At the PET-OMat-S (machine-learned potential) level, Mg3Ag3Zn2(100) surface (Immm, no. 71) (t_film = 8.3 Å) shows a surface energy σ of 0.91 J/m^2.

At the PET-OMat-S (machine-learned potential) level, ScHfAu4(010) surface (C2/m, no. 12) (t_film = 5.3 Å) shows a surface energy σ of 1.64 J/m^2.

According to HSE, the (100) surface of ZrMoN (P4/nmm) (6.4 Å film) (remark: doubtful: it includes the strain energy of another functional's geometry) has a surface energy σ of 3.19 J/m^2.

According to AM05, the (100) surface of Co2Zn2Ga (P4/mbm) (5.9 Å film) (remark: doubtful: it includes the strain energy of another functional's geometry) has a surface energy σ of 2.27 J/m^2.

According to r²SCAN, Li9BiSb2(001) surface (Immm, no. 71) (t_film = 6.9 Å) has a surface energy σ of 0.60 J/m^2.

According to HSE, YNi2Al2(100) surface (I4/mmm, no. 139) (t_film = 3.9 Å) (remark: doubtful: it includes the strain energy of another functional's geometry) has a surface energy σ of 1.67 J/m^2.

According to GGA-PBEsol, the (010) surface of CaBi2O4 (Fdd2) (8.9 Å film) has a surface energy σ of 0.51 J/m^2.

At the LDA level, the (100) surface of LaNiRuGe2 (I-4m2) (6.1 Å film) (remark: doubtful: it includes the strain energy of another functional's geometry) shows a surface energy σ of 1.69 J/m^2.